DFT results

rhombohedral La$_{3}$BiS$_{3}$ (R3c) | HSE | theoretical least direct gap 0.84 eV
orthorhombic Ni$_{2}$PdO$_{4}$ (Cmmm) | r²SCAN+U | shear modulus 73 GPa | Young's modulus 188 GPa
rhombohedral Ca$_{2}$Ge$_{2}$O$_{6}$(O$_{2}$) (R3) | r²SCAN | density 3.53 g/cm³ | energy above competing phases 77 meV/atom | cohesive energy 4.93 eV/atom
(10-11)-oriented hexagonal CoTe surface (P6$_{3}$/mmc) | r²SCAN | work function 4.89 eV
orthorhombic Ru$_{3}$Si (Pmma) | r²SCAN | formation energy -0.29 eV per atom
ZnGeSb2 (R3m) | r²SCAN+rVV10 | theoretical band gap 0.00 eV
CoO$_{7}$SeW (No. 57) | r²SCAN+U+rVV10 | theoretical band gap 3.12 eV
tetragonal Hf$_{2}$TiNbGa$_{2}$ (P-4m2) | isotropic Eliashberg theory in r²SCAN | superconducting temperature by isotropic Eliashberg theory in r2SCAN 1.5 K
(0001)-oriented hexagonal Li$_{6}$Tc$_{3}$N$_{6}$HF$_{2}$ surface (P6$_{3}$/mmc) | r²SCAN | surface energy 1.19 J/m²
hexagonal Fe$_{3}$Ni (P6$_{3}$/mmc) | GGA-PBEsol | density 9.15 g/cm³ | energy above competing phases 94 meV/atom | states at Fermi level 1.30 per eV per atom
tetragonal Ta$_{2}$Mn (I4/mmm) | r²SCAN | density 14.89 g/cm³ | cohesive energy 6.45 eV/atom | states at Fermi level 0.351 per eV per atom
triclinic K$_{2}$SiC$_{23}$N(PF$_{6}$)F$_{6}$ (P1) | r²SCAN+rVV10 | volume 11.7 Å³ per atom
trigonal Al$_{2}$Mo$_{4}$O$_{9}$ (P-3c1) | r²SCAN+U | theoretical least direct gap 3.47 eV
(41-50)-oriented rhombohedral K$_{3}$SbTe$_{3}$Se surface (R3m) | r²SCAN+rVV10 | surface energy 0.35 J/m²
ZrRuO4 (P2/m) | r²SCAN | net magnetic moment 0.03 μB per atom
cubic Mn$_{2}$AuAl (Fm-3m) | r²SCAN | net magnetic moment 0.00 μB per atom
trigonal Sc$_{2}$O$_{2}$Se (P-3m1) | AFQMC on cohesion (against r²SCAN+rVV10) | correction by AFQMC to the cohesive energy -0.24 eV per atom
YMo2N3 (P4/mmm) | r²SCAN | formation energy -1.01 eV per atom
monoclinic ScHfGe$_{2}$N$_{5}$ (C2/m) | r²SCAN | formation energy -0.98 eV per atom
monoclinic InGa$_{3}$O$_{6}$ (P2$_{1}$/c) | r²SCAN | net magnetic moment 0.00 μB per atom
trigonal K$_{2}$Fe$_{2}$O(BO$_{3}$)$_{2}$ (P321) | r²SCAN+U+rVV10 | largest atomic moment 3.70 μB | magnetisation 0.00 T | lead of parallel spins over the best other order -142 meV per magnetic atom
(010)-oriented monoclinic CuMnS$_{4}$ surface (P2$_{1}$/c) | r²SCAN | surface energy 0.35 J/m²
GaTi3N4 (I4/mmm) | r²SCAN | volume 9.5 Å³ per atom
trigonal Hf$_{4}$Fe$_{7}$Co (P-3m1) | r²SCAN with spin-orbit coupling in second variation | orbital moment of the most magnetic atom in r2SCAN 0.058 μB